Relaxed structures from a DFT study of Au on Zn's site in MgZnSe2 (P-4m2)

They can include metastable forms and reference structures, such as a clean host or a free molecule. Learned potentials proposed many of the starting structures, and made any amorphous part.

A periodic cell (AuMg12Se24Zn11, charge +3), relaxed in DD-RSH-CAM:
48
Lattice="-4.0806 -8.1612 -5.8158 4.0806 -8.1612 5.8158 -8.1612 4.0806 5.8158" pbc="T T T"
Au -2.078 -6.082 -2.909
Zn -6.168 -6.116 -2.843
Se -2.031 -12.216 -1.508
Se -6.159 -8.156 -1.525
Se -2.109 -8.164 -1.501
Se -6.068 -4.058 -1.53
Se -1.975 -4.016 -1.486
Mg -8.157 -4.119 -0.096
Mg -4.093 -12.203 -0.029
Mg -4.22 -8.103 0.076
Mg 0.023 -8.117 0.073
Mg -4.118 -4.097 0.062
Se -0.022 -14.337 1.452
Se -4.033 -10.182 1.471
Se 0.004 -10.218 1.506
Se -8.179 -6.076 1.489
Se -4.078 -6.097 1.549
Se -8.155 -2.009 1.495
Se -4.134 -2.035 1.514
Se -0.067 -2.02 1.53
Se -0.02 -6.124 1.589
Zn -6.111 -10.181 2.818
Zn -10.222 -6.167 2.799
Zn -2.041 -10.175 2.901
Zn -6.146 -6.095 2.893
Zn -2.113 -2.057 2.948
Zn -2.068 -6.114 2.975
Zn -6.076 -2.027 3.029
Se -6.068 -12.22 4.212
Se -6.121 -8.163 4.236
Se -2.025 -8.186 4.329
Se 2.06 -8.181 4.309
Se -6.181 -4.085 4.32
Se -2.069 -4.07 4.327
Se -6.14 0.051 4.287
Mg -8.107 -8.096 5.735
Mg -4.113 -8.06 5.715
Mg -8.076 3.955 5.688
Mg 0.01 -8.174 5.814
Mg -4.11 -4.05 5.804
Mg -4.106 0.023 5.82
Mg -8.055 -0.026 5.924
Se -4.032 -6.109 7.293
Se 0.075 -6.104 7.261
Se -4.097 -2.018 7.304
Zn -6.072 -6.046 8.601
Zn -1.967 -6.107 8.66
Zn -6.093 -2.036 8.709
